DFT results

| crystal | system | theory | remark | result |
|---|---|---|---|---|
| *SiHCl → *SiH + *Cl over Cu(111) | - | harmonic transition-state theory on RPBE//rev-vdW-DF2 | - | log10 of the forward rate constant in s⁻¹ (200 °C) 6.8; log10 of the forward rate constant in s⁻¹ (300 °C) 7.8; log10 of the forward rate constant in s⁻¹ (400 °C) 8.5; log10 of the backward rate constant in s⁻¹ (300 °C, per site at unit coverages) 9.9 |
| reaction Mo(PhEt)* + O* → Mo* + cyclo[C(CH2CH3)(O)CHCHCHCHCH]* on Mo(321) | PhEt: ethylbenzene | harmonic transition-state theory on r2SCAN+rVV10//rev-vdW-DF2 | the same calculation in rev-vdW-DF2 missed its lab check on barriers; the saddle is only one stage's, and another may be higher; the barrier may be too low, as DFT didn't follow the whole path; DFT didn't follow the whole path | log10 of the forward rate constant in s⁻¹ (200 °C, per site at unit coverages) -15.5; log10 of the forward rate constant in s⁻¹ (300 °C, per site at unit coverages) -10.5; log10 of the forward rate constant in s⁻¹ (400 °C, per site at unit coverages) -7.1; log10 of the backward rate constant in s⁻¹ (300 °C, per site at unit coverages) 5.8 |
| the reaction SiI2OCH(CH2N(CH3)2)(CH3)* → SiIOCH(CH2N(CH3)2)(CH3)* + I* on Ni/Si-terminated NiSi(111) | - | harmonic transition-state theory on optB88-vdW//rev-vdW-DF2 | the same calculation in rev-vdW-DF2 missed its lab check on barriers | log10 of the forward rate constant in s⁻¹ (200 °C) 11.7; log10 of the forward rate constant in s⁻¹ (300 °C) 11.9; log10 of the forward rate constant in s⁻¹ (400 °C) 12.0; log10 of the backward rate constant in s⁻¹ (300 °C, per site at unit coverages) 8.9 |
| reaction Ru(chd)(CO)3* → Ru(cyclo[CH2CHCHCHCHCH])(CO)3* + H* on Ru(0001) precovered with 3.8 NH per nm² | 1.59 nm² cell, chd: 1,3-cyclohexadiene | harmonic transition-state theory on optB88-vdW//rev-vdW-DF2 | the same calculation in rev-vdW-DF2 missed its lab check on clean surfaces' barriers; may be too fast, as any rise to the separated fragments isn't counted | log10 of the forward rate constant in s⁻¹ (200 °C) 7.6; log10 of the forward rate constant in s⁻¹ (300 °C) 8.7; log10 of the forward rate constant in s⁻¹ (400 °C) 9.5; log10 of the reaction probability per collision from the gas (300 °C, if the layer doesn't block it) 0.0 |
| the reaction Ti(cyclo[CCHCHCHCHCH])* → Ti* + cyclo[CCHCHCHCHCH]* on Si-terminated C49-TiSi2(021) (axes a < c < b) | - | harmonic transition-state theory on optB88-vdW//rev-vdW-DF2 | the same calculation in rev-vdW-DF2 missed its lab check on barriers | log10 of the forward rate constant in s⁻¹ (200 °C) -7.3; log10 of the forward rate constant in s⁻¹ (300 °C) -3.7; log10 of the forward rate constant in s⁻¹ (400 °C) -1.2; log10 of the backward rate constant in s⁻¹ (300 °C, per site at unit coverages) 2.8 |
| dissociation of adsorbed Al(Me-amd)(C2H5)2 into adsorbed Al(C2H5)2 and adsorbed Me-amd on the Al/Sc-terminated (111) surface of Al3Sc | Me-amd: N,N'-dimethylacetamidinate | harmonic transition-state theory on rev-vdW-DF2 | this method missed its lab check on barriers | log10 of the forward rate constant in s⁻¹ (200 °C) 11.2; log10 of the forward rate constant in s⁻¹ (300 °C) 11.5; log10 of the forward rate constant in s⁻¹ (400 °C) 11.8; log10 of the backward rate constant in s⁻¹ (300 °C, per site at unit coverages) 8.1; log10 of the reaction probability per collision from the gas (300 °C) 0.0 |
| dissociation of adsorbed HCl into adsorbed Cl and H on Ir(111) | - | harmonic transition-state theory on RPBE//rev-vdW-DF2 | the reactant is unbound in this method, so this means little | log10 of the forward rate constant in s⁻¹ (200 °C) 11.6; log10 of the forward rate constant in s⁻¹ (300 °C) 11.6; log10 of the forward rate constant in s⁻¹ (400 °C) 11.6 |
| reaction CH* → C* + H* on Si-terminated IrSi(011) (axes b < a < c) | - | harmonic transition-state theory on optB88-vdW//rev-vdW-DF2 | the same calculation in rev-vdW-DF2 missed its lab check on barriers; the surface itself rearranges | log10 of the forward rate constant in s⁻¹ (200 °C) -1.5; log10 of the forward rate constant in s⁻¹ (300 °C) 1.1; log10 of the forward rate constant in s⁻¹ (400 °C) 3.0; log10 of the backward rate constant in s⁻¹ (300 °C, per site at unit coverages) 7.1 |
| reaction HCl* → Cl* + H* on Al/Ni-terminated NiAl(110) precovered with 8.5 Cl per nm² | 0.94 nm² cell | harmonic transition-state theory on optB88-vdW//rev-vdW-DF2 | the same calculation in rev-vdW-DF2 missed its lab check on clean surfaces' barriers; the barrier may be too high, as the path starts above the reactants' lowest state | log10 of the forward rate constant in s⁻¹ (200 °C) 0.1; log10 of the forward rate constant in s⁻¹ (300 °C) 2.0; log10 of the forward rate constant in s⁻¹ (400 °C) 3.3; log10 of the backward rate constant in s⁻¹ (300 °C, per site at unit coverages) 5.9; log10 of the reaction probability per collision from the gas (300 °C, if the layer doesn't block it) -10.4 |
| CH3CH2CH2* → CH3CHCH2* + H* on the Si-terminated tetragonal MoSi2(112) surface | - | harmonic transition-state theory on RPBE//rev-vdW-DF2 | the barrier may be too low, as DFT didn't follow the whole path | log10 of the forward rate constant in s⁻¹ (200 °C) -5.0; log10 of the forward rate constant in s⁻¹ (300 °C) -1.8; log10 of the forward rate constant in s⁻¹ (400 °C) 0.5; log10 of the backward rate constant in s⁻¹ (300 °C, per site at unit coverages) 1.5 |
| *PF3 → *PF2 + *F over Rh(111) | - | harmonic transition-state theory on rev-vdW-DF2 | this method missed its lab check on barriers | log10 of the forward rate constant in s⁻¹ (200 °C) 2.5; log10 of the forward rate constant in s⁻¹ (300 °C) 4.4; log10 of the forward rate constant in s⁻¹ (400 °C) 5.6; log10 of the backward rate constant in s⁻¹ (300 °C, per site at unit coverages) 7.5; log10 of the reaction probability per collision from the gas (300 °C) 0.0 |
| transfer of one hydrogen atom from adsorbed Mo(NH2) to the Mo/N-terminated β-Mo2N(001) surface to leave adsorbed Mo(NH) | - | harmonic transition-state theory on optB88-vdW//rev-vdW-DF2 | the same calculation in rev-vdW-DF2 missed its lab check on barriers | log10 of the forward rate constant in s⁻¹ (200 °C) 1.4; log10 of the forward rate constant in s⁻¹ (300 °C) 3.5; log10 of the forward rate constant in s⁻¹ (400 °C) 5.0 |
| reaction Co(iPr-amd)2* → Co(iPr-amd)* + iPr-amd* on Co/Si-terminated CoSi(100) | iPr-amd: N,N'-diisopropylacetamidinate | harmonic transition-state theory on rev-vdW-DF2 | this method missed its lab check on barriers; close to its periodic image, so may depend on the cell's size; the barrier may be far too high, as the path may not begin at the reactant's lowest pose; only an estimate, as no saddle converged | log10 of the forward rate constant in s⁻¹ (200 °C) -2.1; log10 of the forward rate constant in s⁻¹ (300 °C) 0.5; log10 of the forward rate constant in s⁻¹ (400 °C) 2.3 |
| SiO* → O* + Si* on Al-terminated θ-CuAl2(001) | - | harmonic transition-state theory on optB88-vdW//rev-vdW-DF2 | the same calculation in rev-vdW-DF2 missed its lab check on barriers | log10 of the forward rate constant in s⁻¹ (200 °C) 7.9; log10 of the forward rate constant in s⁻¹ (300 °C) 8.8; log10 of the forward rate constant in s⁻¹ (400 °C) 9.4; log10 of the backward rate constant in s⁻¹ (300 °C, per site at unit coverages) -2.1; log10 of the reaction probability per collision from the gas (300 °C) 0.0 |
| formation of RhCl2* and CH3C(CH2)CH3* from Rh(CH3C(CH2)CH3)Cl2* on RhAl(110) terminated by both Al and Rh atoms | - | harmonic transition-state theory on optB88-vdW//rev-vdW-DF2 | the same calculation in rev-vdW-DF2 missed its lab check on barriers; no saddle, as the path falls straight to the products | log10 of the forward rate constant in s⁻¹ (200 °C) 9.3; log10 of the forward rate constant in s⁻¹ (300 °C) 9.9; log10 of the forward rate constant in s⁻¹ (400 °C) 10.4; log10 of the backward rate constant in s⁻¹ (300 °C, per site at unit coverages) 9.1 |
| reaction AlH2(CH3)* → AlH2* + CH3* on Al-terminated γ-TiAl(110) | - | harmonic transition-state theory on rev-vdW-DF2 | this method missed its lab check on barriers | log10 of the forward rate constant in s⁻¹ (200 °C) 2.4; log10 of the forward rate constant in s⁻¹ (300 °C) 4.1; log10 of the forward rate constant in s⁻¹ (400 °C) 5.3; log10 of the backward rate constant in s⁻¹ (300 °C, per site at unit coverages) 8.5; log10 of the reaction probability per collision from the gas (300 °C) 0.0 |
| reaction CH3C(CH2)NCHCNC* → CH3C(CH2)NCHC* + CN* on Ni-terminated δ-Ni2Si(100) (axes b < a < c) | - | harmonic transition-state theory on r2SCAN+rVV10//rev-vdW-DF2 | the same calculation in rev-vdW-DF2 missed its lab check on barriers | log10 of the forward rate constant in s⁻¹ (200 °C) 4.7; log10 of the forward rate constant in s⁻¹ (300 °C) 6.2; log10 of the forward rate constant in s⁻¹ (400 °C) 7.3 |
| the reaction cyclo[CH(SiCl2)CHCHCHCH]* → cyclo[CH(SiCl)CHCHCHCH]* + Cl* on Si-terminated NbSi2(10-12) | - | harmonic transition-state theory on optB88-vdW//rev-vdW-DF2 | the same calculation in rev-vdW-DF2 missed its lab check on barriers | log10 of the forward rate constant in s⁻¹ (200 °C) 11.5; log10 of the forward rate constant in s⁻¹ (300 °C) 11.8; log10 of the forward rate constant in s⁻¹ (400 °C) 11.9; log10 of the backward rate constant in s⁻¹ (300 °C, per site at unit coverages) 9.3 |
| elementary step SiH3SiH2* + * → SiH3* + SiH2* on tetragonal WSi2(112) with Si termination | - | harmonic transition-state theory on RPBE//rev-vdW-DF2 | no saddle, as the path falls straight to the products | log10 of the forward rate constant in s⁻¹ (200 °C) 6.6; log10 of the forward rate constant in s⁻¹ (300 °C) 7.5; log10 of the forward rate constant in s⁻¹ (400 °C) 8.2; log10 of the backward rate constant in s⁻¹ (300 °C, per site at unit coverages) 3.9 |
| reaction IrI(a) → Ir(a) + I(a) on IrAl(110) with a mixed Al/Ir termination | - | harmonic transition-state theory on rev-vdW-DF2 | this method missed its lab check on barriers | log10 of the forward rate constant in s⁻¹ (200 °C) 8.9; log10 of the forward rate constant in s⁻¹ (300 °C) 9.5; log10 of the forward rate constant in s⁻¹ (400 °C) 10.0; log10 of the backward rate constant in s⁻¹ (300 °C, per site at unit coverages) 10.8 |
| Ta(CH3O)3(NH2)* → Ta(CH3OH)(CH3O)2(NH)* on the N-terminated ε-TaN(10-11) surface | - | harmonic transition-state theory on optB88-vdW//rev-vdW-DF2 | the same calculation in rev-vdW-DF2 missed its lab check on barriers | log10 of the forward rate constant in s⁻¹ (200 °C) 1.6; log10 of the forward rate constant in s⁻¹ (300 °C) 3.7; log10 of the forward rate constant in s⁻¹ (400 °C) 5.2; log10 of the backward rate constant in s⁻¹ (300 °C) 10.1 |
| Ti(C2H5)I3* → TiI3* + C2H5* on Al-terminated Al3Ti(110) | - | harmonic transition-state theory on r2SCAN+rVV10//rev-vdW-DF2 | the same calculation in rev-vdW-DF2 missed its lab check on barriers; may include the slab's own magnetism; the saddle has no imaginary mode on a rigid slab | log10 of the forward rate constant in s⁻¹ (200 °C) 10.0; log10 of the forward rate constant in s⁻¹ (300 °C) 10.6; log10 of the forward rate constant in s⁻¹ (400 °C) 11.0 |
| dissociation of adsorbed HI into adsorbed H and I on Co(0001) | - | harmonic transition-state theory on optB88-vdW//rev-vdW-DF2 | the same calculation in rev-vdW-DF2 missed its lab check on barriers; no saddle was found on the path | log10 of the forward rate constant in s⁻¹ (200 °C) 13.0; log10 of the forward rate constant in s⁻¹ (300 °C) 13.1; log10 of the forward rate constant in s⁻¹ (400 °C) 13.1; log10 of the backward rate constant in s⁻¹ (300 °C, per site at unit coverages) -4.0; log10 of the reaction probability per collision from the gas (300 °C) 0.0 |
| *CH3CCH3 → *CH3CCH2 + *H over W(110) | - | harmonic transition-state theory on rev-vdW-DF2 | this method missed its lab check on barriers | log10 of the forward rate constant in s⁻¹ (200 °C) 13.0; log10 of the forward rate constant in s⁻¹ (300 °C) 13.1; log10 of the forward rate constant in s⁻¹ (400 °C) 13.1; log10 of the backward rate constant in s⁻¹ (300 °C, per site at unit coverages) 2.1 |
| dissociation of adsorbed AlCl2 into adsorbed AlCl and Cl on the Al/Co-terminated CoAl(110) surface | - | harmonic transition-state theory on rev-vdW-DF2 | this method missed its lab check on barriers | log10 of the forward rate constant in s⁻¹ (200 °C) 10.6; log10 of the forward rate constant in s⁻¹ (300 °C) 10.9; log10 of the forward rate constant in s⁻¹ (400 °C) 11.2; log10 of the backward rate constant in s⁻¹ (300 °C, per site at unit coverages) 8.3 |
| the reaction SiHOC(CH3)(CHC(CH3)(O))* → SiOC(CH3)(CHC(CH3)(O))* + H* on Ni(111) | - | harmonic transition-state theory on rev-vdW-DF2 | this method missed its lab check on barriers | log10 of the forward rate constant in s⁻¹ (200 °C) 8.9; log10 of the forward rate constant in s⁻¹ (300 °C) 9.7; log10 of the forward rate constant in s⁻¹ (400 °C) 10.2; log10 of the backward rate constant in s⁻¹ (300 °C, per site at unit coverages) 8.5 |
| dissociation of adsorbed CH3CH2CH2CH3 into adsorbed CH3CH2CH2CH2 and H on the N/Ti-terminated TiN(100) surface | - | harmonic transition-state theory on r2SCAN+rVV10//rev-vdW-DF2 | the same calculation in rev-vdW-DF2 missed its lab check on barriers | log10 of the forward rate constant in s⁻¹ (200 °C) -2.9; log10 of the forward rate constant in s⁻¹ (300 °C) -0.4; log10 of the forward rate constant in s⁻¹ (400 °C) 1.4; log10 of the backward rate constant in s⁻¹ (300 °C, per site at unit coverages) 6.7; log10 of the reaction probability per collision from the gas (300 °C) -11.7 |
| SiH2CH3* dissociation into CH3* + SiH2* on the silicon-terminated (210) surface of HfSi (b < c < a setting) | - | harmonic transition-state theory on RPBE//rev-vdW-DF2 | the barrier may be far too high, as the path may not begin at the reactant's lowest pose | log10 of the forward rate constant in s⁻¹ (200 °C) -1.2; log10 of the forward rate constant in s⁻¹ (300 °C) 1.3; log10 of the forward rate constant in s⁻¹ (400 °C) 3.0; log10 of the backward rate constant in s⁻¹ (300 °C, per site at unit coverages) 9.3 |
| surface reaction MoH(ads) → Mo(ads) + H(ads) on Si-terminated Mo5Si3(110) | - | harmonic transition-state theory on rev-vdW-DF2 | this method missed its lab check on barriers; the saddle has no imaginary mode on a rigid slab; DFT didn't follow the whole path | log10 of the forward rate constant in s⁻¹ (200 °C) 12.2; log10 of the forward rate constant in s⁻¹ (300 °C) 12.4; log10 of the forward rate constant in s⁻¹ (400 °C) 12.5 |